| formula | space group | case | method | remark | result |
|---|---|---|---|---|---|
| Ta2O3(TeO3)2 | P21/c | Tb on Te's site, site 4e at 0.46 0.06 0.83 | HSE | 4f levels left out | charge-state transition level (2+/3+) referenced to the VBM 0.98 eV; charge-state transition level (2+/3+) under the CBM 3.69 eV |
| WVTa (101) | Imma, No. 74 | terminated by a half layer of Ta over V and, on the other side, terminated by a half layer of Ta over VW<sub>2</sub> | r²SCAN | - | average surface energy 3.60 J m-2; average tensile surface stress (τ<sub>11</sub> + τ<sub>22</sub>)/2 2.3 N/m |
| Rb<sub>4</sub>Th<sub>2</sub>P<sub>6</sub>Se<sub>18</sub> | P-1, No. 2 | Rb vacancy, 2i position, fractional coordinates 0.3, 0.83, 0.65 | r2SCAN+rVV10 with HSE06 band edges | further charges may be stable | unpaired-spin count for q = 0 1; unpaired-spin count for q = -1 0.00 |
| Cu<sub>3</sub>POSe<sub>3</sub> | Cm, No. 8 | Se vacancy, Wyck. 2a, frac. coords. 1.0 0 0.36, most defect-favoring growth limit | r2SCAN with HSE06 band edges | further charges may be stable | formation energy at the VBM for charge state 0 1.38 eV |
| Ca4SiN4 | P21/c | C on N's site, site 4e at 0.4 0.53 0.6, in the growth that favours it most | r2SCAN with HSE06 band edges | further charges may be stable | E<sub>form</sub> (E<sub>F</sub> at midgap) 1.78 eV |
| cubic Y2O3 | Ia-3 | Ge on Y's site next to a vacancy of Y | HSE | Ge_Y–v_Y(-4) may not be converged; some electrons of Ge_Y(-3) may be the host's own | E<sub>b</sub> (positive = bound) for Fermi energy at the conduction band edge -1.38 eV |
| MoYC<sub>2</sub> | Pnma, No. 62 | neutral C vacancy, C-rich chemical potential, lattice site 4c, frac. coords. [0.16, 0.25, 0.75] | r²SCAN | - | energy of formation with atoms fixed at their unrelaxed positions 0.60 eV; change in total magnetic moment 0.0 Bohr magnetons |
| Nb<sub>8</sub>SrO<sub>14</sub> (110) | Pbam, No. 55 | terminated by Sr<sub>2</sub>O<sub>2</sub> over Nb, from the bulk band edges | HSE | - | valence band maximum below the vacuum level 3.7 eV |
| CrN | Cmcm | (111) surface, ending in half a plane of Cr over N, from the bulk band edges | HSE | - | EA 2.5 eV |
| ScFe4Al | F-43m | (110) surface, ending in half a plane of Fe over ScFe2Al | r²SCAN | - | shift of the outer Fe atoms toward the vacuum, relative to the slab midplane -0.13 Å |
| ordered Hf<sub>0.75</sub>Ti<sub>0.25</sub>O<sub>2</sub> | P-1, No. 2 | Cl substituting for O, 2i site at (0.43, 0.66, 0.92), under the growth conditions most favorable for the defect | r2SCAN with HSE06 band edges | further charges may be stable | formation energy at the VBM for charge state +1 -0.90 eV; formation energy at the VBM for charge state 0 2.78 eV |
| Cr<sub>1.5</sub>V<sub>1.5</sub>Ge | Pm-3n, No. 223 | random solid solution | r²SCAN | - | mean magnitude of m<sub>s</sub>(V) inside atomic spheres 0.29 Bohr magnetons; mean magnitude of m<sub>s</sub>(Cr) inside atomic spheres 1.19 Bohr magnetons |
| Pb<sub>x</sub>Fe<sub>1−x</sub>S (x = 0.625) | Fm-3m, No. 225 | random solid solution | r2SCAN+rVV10 | The cell didn't keep the structure that is given, since its atoms moved up to 1.3 Å from their sites and it was strained by 6%, so its values are those of a distorted form | ΔH<sub>f</sub> -0.5 eV per atom |
| Bi<sub>4</sub>Au<sub>3</sub>Nd<sub>3</sub> (110) | I-43d, No. 220 | terminated by a half layer of Bi over NdAu, from the bulk band edges | HSE | 4f levels left out | EA 3.9 eV |
| In<sub>4</sub>CuPt (001) | P4/mmm, No. 123 | terminated by a half layer of Cu over 2 In | r²SCAN | - | shift of the outer Cu atoms toward the vacuum, relative to the slab midplane -0.39 Å |
| h-boron nitride | - | Fe substituting for B | HSE | - | charge-state transition level (0/1+) referenced to the VBM 0.62 eV; charge-state transition level (0/1+) under the CBM 4.90 eV; charge-state transition level (1−/0) referenced to the VBM 3.63 eV; charge-state transition level (1−/0) under the CBM 1.89 eV; charge-state transition level (2−/1−) referenced to the VBM 5.29 eV; charge-state transition level (2−/1−) under the CBM 0.23 eV |
| Zn<sub>3</sub>Ti<sub>3</sub>N (100) | Fd-3m, No. 227 | terminated by 4 Ti over Ti | r²SCAN | - | work function Φ 3.6 eV |
| BaMo3O10 | P21/c | Ta on Mo's site, site 4e at 0.33 0.65 0.63 | r2SCAN with HSE06 band edges | further charges may be stable | spectral width of the emission at T = 300 K (e⁻ capture, initial q = 0) 0.67 eV |
| Pt<sub>2</sub>Se<sub>3</sub> (0001) | R-3m, No. 166 | terminated by Se over Pt, Se and Se | r2SCAN+rVV10 | - | shift of the outer Se atoms toward the vacuum, relative to the slab midplane 0.03 Å |
| Na<sub>8</sub>GeAs<sub>4</sub> | Fd-3m, No. 227 | vanadium substituting for Ge, in the growth environment that most promotes this defect | r2SCAN with HSE06 band edges | Its formation energy is below zero at every Fermi level, so either the crystal takes up this defect in bulk, or a competing phase that would limit it isn't listed | E<sub>form</sub> (E<sub>F</sub> at midgap) -0.68 eV |
| NbSbF<sub>10</sub> (001) | P-1, No. 2 | terminated by F over F and F, from the bulk band edges | r2SCAN+rVV10 | - | valence band maximum below the vacuum level 10.7 eV |
| Si2ON2 | Cmc21 | In on Si's site | r2SCAN with HSE06 band edges | further charges may be stable | zero-phonon line for electron capture in charge state 0 5.15 eV; lattice relaxation energy for electron capture by the 0 charge state 1.02 eV; average phonon energy for electron capture in charge state 0 88 meV; lower bound on the HR factor for electron capture at charge 0 11.5; classical activation energy for non-radiative electron capture by a centre of charge 0 4.21 eV; photoluminescence peak energy for radiative recombination of a conduction-band electron with the defect in charge state 0 4.13 eV |
| C15 W<sub>2</sub>Hf (111) | Fd-3m, No. 227 | terminated by a half layer of W over Hf | r²SCAN | - | work function Φ 3.1 eV |
| VPt<sub>2</sub>S<sub>6</sub> | P-1, No. 2 | - | HSE | - | calculated band gap of the monolayer 1.11 eV |